First-principles data

Task: estimate the HSE06 result for BZT (Ba3ZnTa2O9).
Answer: ΔEf -2.9 eV per atom

Task: estimate the r2SCAN result for NaLi2Cl3 (No. 36).
Answer: ΔEf -2.0 eV per atom

Q: What does HSE06 give for In2ZrF6 (P-3m1)?
A: The calculated VBM–CBM gap is 1.7 eV.

Q: What does r2SCAN+U give for Ra2MnPoO6 (No. 225)?
A: The ΔEf is -2.2 eV per atom.

Task: estimate the r2SCAN result for CsFe4As4 (No. 65).
Answer: net magnetization 0.0 μ_B/atom

Q: What does HSE06 give for Sn3Ge2Br8 (No. 164)?
A: The calculated lowest direct bandgap is 0.44 eV.

Task: estimate the r2SCAN result for CaPd2H2 (P-3m1).
Answer: calculated VBM–CBM gap 0.0 eV

Q: What does r2SCAN+U, with Eu²⁺ and U = 5 eV give for Eu2H3Br (No. 164)?
A: The bottom of the unoccupied 4f states (r2SCAN+U) is 8.4 eV and the position of the highest occupied 4f level (r2SCAN+U) is -2.0 eV.

Task: estimate the PBE result for CoPt2 (I4/mcm).
Answer: net magnetization 0.9 μ_B/atom

Q: What does r2SCAN give for Y2FeGe6 (No. 38) (remark: the magnetic order is undecided)?
A: The net magnetization is 0.0 μ_B/atom.

Q: What does r2SCAN give for TlBa2SbO6 (No. 148)?
A: The cell volume per atom is 15 Å³/atom.

Task: estimate the PBE result for U6Ni (No. 140).
Answer: ΔEf 0.0 eV per atom

Q: What does PBE give for Na3BiO3 (R3m)?
A: The ΔEf is -1.3 eV per atom.

Task: estimate the r2SCAN result for Mn2RuRh3Ge2 (No. 129).
Answer: calculated VBM–CBM gap 0.0 eV

Task: estimate the r2SCAN+rVV10 result for Y2Th6C (No. 139).
Answer: bulk modulus B 46 GPa

Task: estimate the PBE result for KCuThSe3 (No. 63).
Answer: mass density 5.53 g/cm3 and cohesive energy Ec 4.44 eV per atom